* amorphous TiO$_{2}$ with 4.1×10¹⁴ OH/cm², reaction Ru(tmm)(CO)3 → Ru(tmm)(CO)2* + CO (Ru(tmm)(CO)3 = tricarbonyl(trimethylenemethane)ruthenium) at a full inhibitor layer of pyridine (bound by pyridine + H* → C5H6N*; 1.4 per nm²), simulation cell cross-section 1.46 nm²: rev-vdW-DF2//r2SCAN+rVV10 (remark: not checked against measurements; an unconfirmed saddle; one patch of a glass that a learned potential made; the reference layer relaxed to a lower form) E$_{TS}$ relative to the separated reactants 1.13 eV, activation barrier from the adsorbed state 1.73 eV, TS energy on the inhibited surface relative to that on the uninhibited surface, each at its best site 0.07 eV
* β-Si$_{3}$N$_{4}$, nearest-neighbor P$_\text{Si}$–P$_\text{Si}$ pair, charge 0, Cs symmetry, local vibrational mode: the 2nd highest of 4, mostly of atoms other than the defect's P, in a phonon gap: PBEsol at r2SCAN's lattice (remark: its lab check passed, but had no case like this) ν$_{harm}$ 831 cm-1
* gaseous BiEtCl2: PBE0-D3(BJ) d(Bi-C), centre to ligand 2.247 Å, d(Bi-Cl), centre to ligand 2.444 Å, IAO partial charge of the central Bi atom 1.00 e, atoms-in-molecules (AIM) charge of the central Bi atom 1.33 e
* amorphous multicomponent oxide with In, Ga and Zn cations in a mole ratio of 1:3:2, O atom (bonded to 2 Ga and 1 Zn at 1.84 to 1.96 Å), pristine, quenched model 2: LAK on r2SCAN geometries (remark: such values missed their lab check; a learned potential made the glass) ¹⁷O quadrupole coupling C_Q (eQV_zz/h) 5.30 MHz
* isolated Ni⁰–Br⁰ atom pair, lowest electronic state located, positive if the negative end points away from Br: scalar-relativistic r2SCAN dipole moment with the atoms 1.2 Å apart -1.26 D, dipole moment with the atoms 1.3 Å apart -1.60 D, dipole moment with the atoms 1.4 Å apart -1.84 D, dipole moment with the atoms 1.5 Å apart -2.05 D, dipole moment with the atoms 1.6 Å apart -2.28 D, dipole moment with the atoms 1.8 Å apart -2.82 D
* (110) face of silicon in which every outermost atom carries one hydrogen atom, reaction Si-H* + SiH4 → Si-SiH3* + H2, simulation cell cross-section 1.25 nm²: optB88-vdW//r2SCAN+rVV10 (remark: not checked against measurements) ΔE, separated reactants → adsorbed products -0.18 eV, ΔE$_{rxn}$ (separated reactants → separated products) -0.12 eV, product desorption energy 0.06 eV
* CH$_{2}$C(O)CHC(CH)O/Ru(0001) adsorption system: r2SCAN+rVV10//rev-vdW-DF2 (remark: the same calculation in rev-vdW-DF2 missed its lab check) formation energy E$_{f}$ with respect to gaseous CH$_{4}$, H$_{2}$O and H$_{2}$ 5.15 eV
* Co(0001) (clean surface), surface Co atom (bonded to 9 Co, and to Mg of the adsorbate; level with the adsorbate-free surface's top heavy atom; one of 3 alike) beside reacted MgCp2 (split into C5H5Mg (on Co) and C5H5 (on Co)), surface coverage 1.19 nm⁻²: r2SCAN on r2SCAN+rVV10 geometries (remark: other products may be lower) net Bader charge of the cobalt atom in the ground state -0.32 e, Bader charge on Co in the core-hole state, including the charge of the hole -0.37 e, local spin moment m$_{s}$(Co) in the ground state 1.77 Bohr magnetons, Co atomic spin moment (core-hole state) 0.46 Bohr magnetons
* amorphous multicomponent oxide with In, Ga and Zn cations in a mole ratio of 2:2:1, Ga atom (bonded to 5 O at 1.88 to 2.09 Å), pristine, quenched model 1: r2SCAN with semicore states (remark: such values missed their lab check; a learned potential made the glass) ⁷¹Ga NMR quadrupolar coupling parameter C_Q -8.0 MHz
* HfCp2Cl2 adsorbed on amorphous SiO2 with 4.1 F per nm², coverage 0.69 per nm², intact: HSE06-D3//r2SCAN+rVV10 (remark: not checked against measurements; one small patch, and a learned potential made the glass; the surface is metastable, as it has a lower form) adsorption energy, negative when adsorption is favourable -0.91 eV
* WSi$_{2}$ (tungsten silicide) (space group I4/mmm), C11b crystal, one-dimensional strain along the normal to (100), laterally clamped: r²SCAN (remark: past the first instability in r2SCAN) bond length d of the most stretched Si–Si pair at a tensile strain of 18% 2.834 Å, bond length d of the most stretched Si–Si pair at a tensile strain of 21% 2.872 Å, bond length d of the most stretched Si–Si pair at a tensile strain of 24% 2.910 Å, bond length d of the most stretched Si–Si pair at a tensile strain of 27% 2.949 Å
* bimolecular gas-phase exchange Si(OCH$_{3}$)$_{4}$ + SiH$_{2}$Cl$_{2}$ → SiCl(OCH$_{3}$)$_{3}$ + SiH$_{2}$ClOCH$_{3}$: transition-state theory with Eckart tunneling on PBE0-D3(BJ)//ωB97X-D3(BJ) (remark: not checked against measurements; part of the path wasn't followed, so the barrier may be higher) log₁₀[k$_{∞}$(100 °C)/(cm³ molec⁻¹ s⁻¹)] -28.9, log₁₀[k$_{∞}$(200 °C)/(cm³ molec⁻¹ s⁻¹)] -26.1, log₁₀[k$_{∞}$(300 °C)/(cm³ molec⁻¹ s⁻¹)] -24.2, log₁₀[k$_{∞}$(400 °C)/(cm³ molec⁻¹ s⁻¹)] -22.9
* gas-phase reaction YCl2(OSiMe3) → YCl2 + OSiMe3: a collision-limit estimate on CCSD(T)//PBE0-D3(BJ) (remark: not checked against measurements) upper-limit estimate of log10(k$_{∞}$ / s⁻¹) at T = 200 °C -44.7, upper-limit estimate of log10(k$_{∞}$ / s⁻¹) at T = 300 °C -33.6, upper-limit estimate of log10(k$_{∞}$ / s⁻¹) at T = 400 °C -25.8
* InGaZnO$_{4}$ (indium gallium zinc oxide) (space group P2/m), nearest-neighbor Vac$_\text{In}$–Ga$_\text{Zn}$ pair, Ga and Zn ordered in rows, charge -1, spin 1/2, on the In site with 6 O at a mean 2.19 Å, about Cs symmetry, nucleus: In with 6 O at 2.15 to 2.21 Å, 3.83 Å from the atom with the most spin: PBEsol on HSE06 geometries (remark: the isotropic part lacks core polarization) isotropic hyperfine coupling constant a$_{iso}$ for ¹¹⁵In -0.91 MHz, axial hyperfine parameter b for indium-115 (with A∥ = a + 2b) 0.29 MHz
* TaN (tantalum nitride) (space group P$\bar{6}$2m), diffusion of interstitial H: PBEsol on rescaled r2SCAN geometries (remark: not checked against measurements) classical migration barrier in the [001] direction (no zero-point correction) 2.21 eV, activation energy for migration parallel to [001] including r2SCAN zero-point energy 2.18 eV
* an O vacancy with added Cl near the interface of amorphous SiO2 on amorphous InGaZnO4 (model 2), 1.7 Å into the amorphous SiO2 from interface 1: HSE (remark: one site in one model) total spin magnetization in charge state 0 1 Bohr magnetons, shortest bond distance from the Cl atom, to a neighbouring Si, charge state 0 2.031 Å, q$_{IAO}$(Cl), charge state 0 -0.27 e, highest Hirshfeld atomic spin density, on Si, q = 0 0.57 Bohr magnetons
* CuAu-type MgIn: r²SCAN (remark: not checked against measurements) fraction of the Fermi surface area on open sheets 83 %, closed electron pocket share of the Fermi surface area 13 %, fraction of the total Fermi surface area in closed hole pockets 4 %
* amorphous In-Ga oxide (In:Ga = 1:5), In atom (bonded to 6 O; 2.85 Å from the defect) at interstitial H (charge -1; as a hydroxyl; nearest metals Ga at 2.5 Å, In at 2.5 Å, Ga at 2.5 Å, Ga at 2.8 Å and In at 2.9 Å): r²SCAN (remark: not checked against measurements; a learned potential made the glass; metals trap two of the electrons, and in HSE06 such forms are almost never as stable as charge +1; without the cell's charged background, about 0.2 eV higher per unit of positive charge; with the core hole its sign may differ) ΔE$_{B}$(In 1s, initial state) with respect to the pristine-film In average 0.23 eV, defect-induced initial-state shift in the In 1s binding energy of the same atom 0.12 eV
* Pbcn-Hf$_{0.5}$Zr$_{0.5}$O$_{2}$ containing 6.25 at.% Y (cation basis) and 3.12 at.% F (anion basis), zero stress, one Hf$_{15}$Zr$_{15}$Y$_{2}$O$_{62}$F$_{2}$ special quasirandom structure (SQS): r²SCAN (remark: not checked against measurements) E − E_Pca2_1 58.8 meV per formula unit
* the gas-phase reaction MoO3 → MoO2 + O: a collision-limit estimate on ωB97M(2)//PBE0-D3(BJ) (remark: not checked against measurements) upper-limit estimate of log10(k$_{∞}$ / s⁻¹) at T = 200 °C -46.7, upper-limit estimate of log10(k$_{∞}$ / s⁻¹) at T = 300 °C -35.5, upper-limit estimate of log10(k$_{∞}$ / s⁻¹) at T = 400 °C -27.5
* LiPtGa$_{2}$ intermetallic (space group Fm$\bar{3}$m): GGA-PBEsol (remark: not checked against measurements) squared Drude plasma energy 51.2 eV²
* argutite (GeO$_{2}$), In$_\text{Ge}$, charge state -1: r2SCAN + T-matrix (remark: not checked against measurements; the defect's scattering is probably a little low; a weak resonance can come from the cell's size) phonon frequency at the scattering resonance 3.3 THz
* model native oxide of Mo: a-MoO$_{3}$, 4.1 OH nm⁻², reaction [C6H6N]* + Hf(NMe2)4 → NMe2* + [C6H6N]Hf(NMe2)3 (Hf(NMe2)4 = tetrakis(dimethylamido)hafnium) at a full inhibitor layer of aniline (bound by aniline + OH* → C6H6N* + H2O; 2.7 per nm²), simulation cell cross-section 1.46 nm²: HSE06-D3(BJ)//r2SCAN+rVV10 (remark: not checked against measurements; a structure isn't fully relaxed; an inhibitor lifts off the surface, over an unknown barrier; from a constrained structure, not a true saddle; its electronic state is in doubt; one patch of a glass that a learned potential made) E$_{TS}$ relative to the separated reactants -1.10 eV, activation barrier from the adsorbed state 0.87 eV
* (100) 180° domain wall in tetragonal BaTiO$_{3}$, -0.5% in-plane biaxial strain, polar axis out of plane: HSE06 on r2SCAN+rVV10 geometries (remark: not checked against measurements) domain wall energy 13.3 mJ/m²
* gaseous PtI: PBE0-D3(BJ) (remark: spin-orbit coupling is treated only roughly) d(Pt-I), centre to ligand 2.414 Å, IAO partial charge of the central Pt atom 0.10 e, atoms-in-molecules (AIM) charge of the central Pt atom 0.01 e
* (0001) surface of α-Al$_{2}$O$_{3}$ with 5.1 HF per nm² adsorbed on the clean surface, 1.37 nm^2 surface supercell: HSE06//r2SCAN+rVV10 (remark: a rebuilt layer, which a real surface needn't reach) highest occupied state of the slab relative to the vacuum level -9.06 eV, conduction band edge position of the slab vs. vacuum -2.99 eV
* SiC (space group F$\bar{4}$3m), 1/2[1$\bar{1}$0](111) slip, shuffle-set slip, ε$_{zz}$ = +3% (z along the slip-plane normal), with the work term for the corresponding constant stress: r²SCAN (remark: not checked against measurements) γ$_{usf}$ with in-plane atomic positions held fixed and relaxation along the plane normal 3933 mJ/m², normalized displacement at the GSFE curve maximum, with atoms relaxed only normal to the fault plane 0.5, peak restoring shear stress from the GSFE curve, normal-only relaxation 41.68 GPa
* [CeF(H2O)7]³⁺(aq) ⇌ [CeF(OH)(H2O)6]²⁺(aq) + H⁺(aq): PBE0-D3(BJ)/SMD//B3LYP-D4 with no outer waters and a literature proton hydration energy (remark: the same calculation in ωB97M-V/SMD missed its lab check; the method's mean absolute error on like measurements is 4.1 log units) pK_a at 25 °C -5.1
* P6_3mc ZnO, (0001)-oriented film, 0% biaxial strain: r2SCAN+rVV10 (remark: not checked against measurements) κ$_{⊥}$ (static, perpendicular to c, fixed strain) 8.72, ε$_{∥}$(0) for E ∥ c at fixed strain 9.52
* non-crystalline In-Zn oxide of metal composition In:Zn = 1:5, H atom (of a hydroxyl; nearest O at 0.991 and 1.79 Å; its O has Zn at 2.01 Å (which has 4 O), Zn at 2.08 Å (5 O), In at 2.25 Å (5 O)) at interstitial H (charge +1; as a hydroxyl; nearest metals Zn at 2.4 Å, In at 2.8 Å, Zn at 2.8 Å, Zn at 2.8 Å and In at 2.9 Å): HSE06 on r2SCAN geometries (remark: such values missed their lab check, which had only other elements; a learned potential made the glass; includes a lasting rearrangement of the glass) ²H quadrupole coupling constant C_Q 0.219 MHz, η (EFG) 0.02
* H-terminated Si$_{0.5}$Ge$_{0.5}$(100)-(2×1) with one H per dimer atom, etch step (*Ge)(*GeH)(*Si)SiH + HCl(g) → (*Ge)(*GeH)SiHCl + *SiH (HCl breaking the Si-Si back bond), reactant geometry at Si: r(Si–H) = 1.49, r(Si–Si) = 2.36, r(Si–Ge) = 2.40 and 2.45 Å, scissile bond 2.36 Å, A$_{cell}$ = 1.22 nm²: HSE06-D3(BJ)//r2SCAN+rVV10 (remark: not checked against measurements; one random arrangement of the alloy) pre-reaction adsorption energy (negative = favorable) -0.23 eV, E$_{rxn}$ (product minus isolated reactants) -0.30 eV
* N on B's site in free-standing monolayer h-BN: r2SCAN+rVV10 (remark: not checked against measurements) charge-neutral formation energy with respect to N$_{2}$ gas and α-boron 6.72 eV, E^f(q = 0) at the B-rich limit 9.41 eV, E^f(q = 0) at the N-rich limit 4.04 eV